First-principles data

At the HSE06-D3(BJ)//r2SCAN+rVV10 level, the reaction PCl3(g) → PCl2* + Cl* (dissociative adsorption; the two halves go to opposite ends of two neighbouring dimers) at whichever two nearby dimer atoms give the lowest path (bare Si and bare Si) on clean Si(001)-(2×1) (2.36 nm² cell) (remark: r2SCAN+rVV10 missed its lab check on barriers) shows an activation energy with respect to the adsorbed reactant of 0.55 eV, an ETS − E(separated reactants) of -0.63 eV and an activation energy of the reverse reaction of 2.41 eV.
According to r2SCAN+rVV10, the etch step (*O)3Si(OH) + HF(g) + HF(g) → (*O)2SiF(OH) + *OH + HF(g) (HF breaking the Si-O back bond, with a second HF as the proton's relay) on a-SiO2 with 4.1 OH/nm² (at a site where one Si atom starts bonded to O at 1.60, O at 1.63, O at 1.64, O at 1.64 Å, 1.45 nm² cell) (remark: one patch of a glass that a learned potential made; one site of one small amorphous model; the surface is metastable, as it has a lower form) has a lower bound on the imaginary frequency of the transition state of 259 cm^-1.
According to r2SCAN with HSE06 band edges, interstitial Pt in ZnInGaO4 [R3m] (remark: a lower state may be missing; spin-orbit coupling matters here, and is left out; less sure for a partly filled d or f shell; an unsure finite-size correction; the host's gap may be too narrow) has a (+2/+4) thermodynamic transition level above the valence band edge of 1.04 eV and a (+2/+4) thermodynamic transition level below the conduction band edge of 1.98 eV.
According to TASK, near-interfacial V_O defect with one N atom added, a-HfO2 on a-InGa3Zn2O8 (2.5 Å into the amorphous InGa3Zn2O8 from interface 1) (remark: one site in one model; includes a wider rearrangement of the stack; its depth differs with its charge; the same calculation in HSE06 missed its lab check) has a (+4/+1) charge transition level above the a-InGa3Zn2O8 VBM of 1.40 eV and a (+4/0) charge transition level above the a-InGa3Zn2O8 VBM of 1.34 eV.
At the HISS level, V_O–N complex near the a-SiO2/a-InGaZnO4 interface, model 2 (1.8 Å into the amorphous SiO2 from interface 2) (remark: one site in one model; the same calculation in HSE06 missed its lab check) shows a (+3/+2) charge transition level above the a-InGaZnO4 VBM of 1.03 eV, a (+2/+1) charge transition level above the a-InGaZnO4 VBM of 1.50 eV, a (+1/0) charge transition level above the a-InGaZnO4 VBM of 1.87 eV and a (0/-1) charge transition level above the a-InGaZnO4 VBM of 2.82 eV.
According to PBEsol ΔSCF on HSE06 geometries, an O atom (bonded to 2 Si at 1.62 Å with an angle of 149°; 5.3 Å into the amorphous SiO2 from the interface) in a stack of crystalline Si(001) with a nitrided SiO2 overlayer (remark: atoms' shifts narrowly missed their lab check; one small model of the interface) has an EB − ⟨EB⟩ for O 1s (average taken inside the amorphous SiO2) of 0.13 eV, an O 1s binding energy shift without final-state screening, measured from the average line inside the amorphous SiO2 of 0.15 eV and a screening contribution to the O 1s binding energy shift relative to the average in the amorphous SiO2 interior of -0.02 eV.
At the rev-vdW-DF2//r2SCAN+rVV10 level, an inhibitor layer of hexanethiol (bound by HexSH → C6H13S* + ½ H2) on Ru (0001), bare (1.57 nm² cell) (remark: r2SCAN+rVV10 missed its lab check on layers' densities and losses) shows a stepwise reaction energy per added molecule for a coverage increase from 0 to 0.6 molecules/nm² of -2.84 eV, a stepwise reaction energy per added molecule for a coverage increase from 0.6 to 1.3 molecules/nm² of -2.83 eV, a stepwise reaction energy per added molecule for a coverage increase from 1.3 to 1.9 molecules/nm² of -2.93 eV, a stepwise reaction energy per added molecule for a coverage increase from 1.9 to 2.5 molecules/nm² of -2.27 eV, a stepwise reaction energy per added molecule for a coverage increase from 2.5 to 3.2 molecules/nm² of -2.08 eV and a stepwise reaction energy per added molecule for a coverage increase from 3.2 to 3.8 molecules/nm² of -2.43 eV.
At the r2SCAN+rVV10//rev-vdW-DF2 level, adsorbed Ru(CO)2 on Al-terminated RuAl(100) (remark: the same calculation in rev-vdW-DF2 missed its lab check) shows a formation energy relative to Ru(s), CH4(g), H2O(g) and H2(g) of 3.11 eV.
At the hybrid DFT (HSE06) level, the Pt interstitial (Pt_i) in 4H-SiC (in its lowest form at each charge) (remark: not checked against measurements) shows a minimum principal component of the elastic dipole tensor, charge state +1, Fermi level at the valence band maximum (positive for expansion) of 21.3 eV, an elastic dipole tensor, middle principal component, q = +1, EF at VBM, positive if the defect expands the lattice of 31.2 eV and a most positive principal value of the elastic dipole tensor for charge state +1, Fermi level pinned at the VBM (positive for an expansive defect) of 39.1 eV.
At the r2SCAN + spin-orbit coupling + Boltzmann transport level, cubic LiAg2Ge [Fm-3m] (remark: the same calculation in r2SCAN missed its lab check; the phonons aren't converged) shows a phonon contribution to the electrical resistivity at 295 K of 13.6 μΩ-cm, a phonon contribution to the electrical resistivity at 373 K of 17.4 μΩ-cm and a phonon contribution to the electrical resistivity at 673 K of 31.7 μΩ-cm.
According to r2SCAN-D4/SMD//B3LYP-D4 with no outer waters and a literature proton hydration energy, the dissociation of aqueous [Fe(C2H6O7P2)(OH)(H2O)3] into H⁺ and [Fe(C2H5O7P2)(OH)(H2O)3]⁻ (ligand, in any protonation state: 1-hydroxyethane-1,1-diphosphonate) (remark: the same calculation in ωB97M-V/SMD missed its lab check; the method's mean absolute error on like measurements is 4.0 log units) has a negative base-10 logarithm of the acid dissociation constant at 25 °C of 2.0.
According to r2SCAN+rVV10, the reaction Ir* + 2 HCl(g) + 2 PMe3(g) → IrCl2(PMe3)2(g) + H2(g) at the added Ir atom (originally bonded to 3 Ir) on Ir(111) slab with an adatom (1.59 nm² cell) (remark: not checked against measurements) has an overall reaction energy per atom removed of -3.46 eV.
According to r2SCAN with semicore states, an O atom (bonded to 1 In and 2 Ga at 1.92 to 2.08 Å) in amorphous In-Ga oxide (In:Ga = 1:5) (defect-free, quenched sample 2) (remark: such values missed their lab check; a learned potential made the glass) has a C_Q (e²qQ/h) of ¹⁷O of 6.03 MHz.
According to r2SCAN+rVV10, polar orthorhombic (Pca21) Hf0.5Zr0.5O2 with Ga on 12.5% of the cation sites and compensating vacancies on 3.12% of the O sites ((001) film at +2% biaxial strain, one quasi-random Hf14Zr14Ga4O62 cell, single domain, axis 1 the long one and 3 along the polarization as counted from fluorite) (remark: not checked against measurements; the polar phase is strongly distorted) has a stiffness matrix element C11 of 203 GPa, a stiffness matrix element C22 of 329 GPa, a stiffness matrix element C33 of 332 GPa, a stiffness matrix element C23 of 106 GPa, a stiffness matrix element C13 of 61 GPa and a stiffness matrix element C12 of 58 GPa.
According to PBE0-D3(BJ) on r2SCAN+rVV10 geometries, one H2 molecule in Al2SiO5 with an amorphous structure (remark: not checked against measurements; a learned potential made the glass; in some cells counted from a lower form of the glass) has an energy barrier for diffusion along the easiest path through the glass (highest point minus lowest-energy site, median of 5 supercells) of 1.25 eV.
According to scalar-relativistic r2SCAN, an isolated pair of neutral Li and Pt atoms (lowest electronic state found, the interaction energy over the bare nuclei's repulsion) (remark: not checked against measurements; lacks spin-orbit coupling, which matters here) has a V(r)/[Z₁Z₂e²/(4πε₀r)] at a separation of 0.7 Å of 0.0257, a V(r)/[Z₁Z₂e²/(4πε₀r)] at a separation of 0.8 Å of 0.0175, a V(r)/[Z₁Z₂e²/(4πε₀r)] at a separation of 0.9 Å of 0.0119, a V(r)/[Z₁Z₂e²/(4πε₀r)] at a separation of 1 Å of 0.00794, a V(r)/[Z₁Z₂e²/(4πε₀r)] at a separation of 1.1 Å of 0.00522 and a V(r)/[Z₁Z₂e²/(4πε₀r)] at a separation of 1.2 Å of 0.00335.
According to DFT (r2SCAN), Cu substituting for Co at the coincidence interface of Si-terminated CoSi2(111) with Ta-terminated WC-type TaN(0001) (substituting for Co 1.8 Å from the interface plane, one solute atom per 0.86 nm², matched at 7:12 surface cells, rotated by 10.9°, TaN strained by -2.2% and -2.2%) (remark: not checked against measurements; an idealized interface, with no sites tried inside the TaN) has a segregation energy E_seg (zero: solute substituting in bulk CoSi2, negative: bound) of 0.23 eV.
At the optB86b-vdW on r2SCAN geometries level, Ge diffusing by the vacancy mechanism in tetragonal Ti2N [P42/mnm] (on Ti's site, paired with a vacancy of Ti) (remark: not checked against measurements; the host rearranges differently round the pair and the lone vacancy) shows a binding energy of the solute–vacancy pair (positive values mean binding) of 1.39 eV.
At the DFT (r2SCAN) level, an O atom (bonded to 3 Ga; 3.09 Å from the defect) at interstitial H (charge -1; as H on metal; nearest metals Ga at 1.8 Å, In at 2.0 Å, Ga at 2.8 Å, Ga at 3.0 Å and Ga at 3.2 Å) in amorphous In-Ga-Zn oxide (In:Ga:Zn = 2:3:1) (remark: not checked against measurements; a learned potential made the glass; usually not the lowest form at this charge; without the cell's charged background, about 0.2 eV higher per unit of positive charge; with the core hole its sign may differ) shows an O 1s binding energy shift without final-state effects, relative to the O average in the defect-free film of 0.02 eV and an initial-state ΔBE(O 1s) vs. the same atom without the defect of -0.20 eV.
At the r2SCAN+rVV10 level, isolated Sn atom on substrate-free 1H-MoS2 single layer with a same-side S vacancy pair on nearest-neighbour sites of the upper face (at the transition state for passing through) shows a signed height from the midplane of the layer, positive above of -2.16 angstrom, a Bader effective charge of Sn, positive for electron loss of 1.06 e, a Hirshfeld magnetic moment of Sn of 0.00 μ_B, a total magnetization of 0 μ_B, a minimum Sn–S separation of 2.35 angstrom and a minimum Sn–Mo separation of 2.68 angstrom.
According to DFT (r2SCAN), Ir at the Al position (Ir_Al) in tetragonal CuAl2 [I4/mcm] (rich limits set by the pure elements or spontaneous vacancies, ignoring other compounds) (remark: not checked against measurements) has an Ir impurity formation energy in the Cu-rich limit, referenced to bulk Ir of -0.71 eV and an Ir impurity formation energy in the Al-rich limit, referenced to bulk Ir of -0.46 eV.
According to optB88-vdW//rev-vdW-DF2, the reaction Ru(EtCp)2* → Ru(EtCp)* + (EtCp)* on Ru/Si-terminated CsCl-type RuSi(110) (remark: the same calculation in rev-vdW-DF2 missed its lab check; the saddle is mainly another motion than the bond's breaking) has a forward activation barrier from the adsorbed reactant of 2.06 eV and an energy of the activated complex relative to the reactant in the gas phase of 1.04 eV.
According to HSE06 ΔSCF on r2SCAN+rVV10 geometries, an F atom (bonded to Si, and to Al of the surface; F-Si 1.81 Å, F-surface Al 1.76 Å; one of 2 alike) of intact adsorbed SiF4 on amorphous Al2O3 with a surface fluorine density of 7.2 nm⁻² (coverage 0.90 per nm²) (remark: its lab check passed, but had no case like this; one small patch, and a learned potential made the glass; the surface is metastable, as it has a lower form; at best metastable, as a reacted form is lower; a bond of the surface opens) has a F 1s binding energy (referenced to the vacuum level of the adsorbate-free surface, calibrated to one measured line) of 694.07 eV.
At the PBEsol at r2SCAN's lattice level, C on N's site next to C on Si's site in β-Si3N4 [P63/m] (charge +1, C1 symmetry, local vibrational mode: the 2nd highest of 4, in a phonon gap) (remark: its lab check passed, but had no case like this; the structure may be metastable in r2SCAN) shows a harmonic frequency calculated in the 84-atom host supercell with one k-point of 801 cm^-1.
According to RPBE//rev-vdW-DF2, F–H bond scission in adsorbed HF on Mo(110) with a F precoverage of 10.7 × 10^14 cm⁻² (1.12 nm² cell) (remark: not checked against measurements; an adsorbed state may be short-lived; the layer rearranges into a higher form than its reference, and a lower one may exist; the layer has a lower arrangement that the search missed) has a ΔE_rxn (species adsorbed separately) of -1.16 eV.
According to optB88-vdW//rev-vdW-DF2, the reaction Ru(Me-amd)2(CO)2(g) + 3 [Al(N(CH3)2)3]2(g) → RuAl6(s) + 2 CH3CHNCH3(g) + 9 HN(CH3)2(g) + 9 CH3NCH2(g) + CH2NH(g) + HCN(g) + 2 CO(g) (Me-amd: N,N'-dimethylacetamidinate) (remark: this method missed its lab check, putting depositions too far uphill) has an electronic energy change of the reaction, ΔE of 25.19 eV, a reaction Gibbs energy at 200 °C with all gaseous species at partial pressures of 1 bar of 7.79 eV, a reaction Gibbs energy at 300 °C with all gaseous species at partial pressures of 1 bar of 4.48 eV and a reaction Gibbs energy at 400 °C with all gaseous species at partial pressures of 1 bar of 1.20 eV.
At the HSE06-D3(BJ)//r2SCAN+rVV10 level, the reaction Mg(OCH3)* + CH3OH(g) → Mg(OCH3)2* + H* (on O) at a top Mg atom (originally bonded to 5 O) on bare MgO(100) surface (1.41 nm² cell) (remark: not checked against measurements; a state may be metastable) shows a reaction energy of the ligand's uptake of -1.61 eV.
According to LAK on r2SCAN geometries, an O atom (bonded to 2 In and 2 Zn; 3.12 Å from the defect) at an O vacancy holding one H (charge +1; as H on metal; the missing O was bonded to 1 In and 3 Zn; nearest metals In at 1.9 Å, Zn at 2.0 Å, Zn at 2.0 Å, Zn at 2.3 Å and Zn at 3.4 Å) in amorphous InZnO_x (In/Zn = 1/3) (remark: such values missed their lab check; a learned potential made the glass; includes a lasting rearrangement of the glass; the sign means little, as η is near 1) has a C_Q (e²qQ/h) of ¹⁷O of -1.55 MHz.
According to r2SCAN+rVV10 with PBEsol's Born charges and ε∞, SrTiO3 perovskite ((111) film at -0.5% biaxial strain, space group P-1, pseudocubic axes a ≤ b ≤ c, single domain at 0 K and fixed strain) (remark: this method missed its lab check; a very soft mode makes the permittivity uncertain normal to the film; functionals disagree over twofold along one direction; functionals disagree on whether it's polar; its symmetry isn't settled; omits the quantum motion that keeps real SrTiO3 non-polar) has a lower bound on the mean static permittivity of 1700, a lower bound on the static permittivity normal to the film of 2300, a lower bound on the static permittivity along a of 1800, a lower bound on the static permittivity along b of 1900 and a lower bound on the static permittivity along c of 1400.
At the HISS level, interstitial O near the interface of amorphous HfO2 on amorphous InGaZn4O7 (1.9 Å into the amorphous HfO2 from interface 1, bonded to 2 Hf + 1 O at charge +2, bonded to 4 Hf at charge -2) (remark: one site in one model; not converged with the cell's size; the same calculation in HSE06 missed its lab check) shows an effective U for charge state +1 of 0.35 eV.
According to ωB97M-V//ωB97X-D3(BJ), the oxidative addition reaction IrCl(CO)3 + SiH4 → IrH(SiH3)Cl(CO)3 in the gas phase has a transmission coefficient κ (Eckart tunneling, highest TS, 100 °C) of 1, a transmission coefficient κ (Eckart tunneling, highest TS, 200 °C) of 1, a transmission coefficient κ (Eckart tunneling, highest TS, 300 °C) of 1 and a transmission coefficient κ (Eckart tunneling, highest TS, 400 °C) of 1.
At the r2SCAN+rVV10 level, H2 adsorbed on a-HfO2 (6.7 OH/nm²) after dissociative adsorption of MoCl5 into MoCl4* and Cl* (1.19 nm² cell) (remark: one patch of a glass that a learned potential made) shows a shortest distance from the molecule's H to the surface's Mo of 2.95 angstrom and a sum of the Bader net atomic charges over the adsorbed molecule of 0.00 e.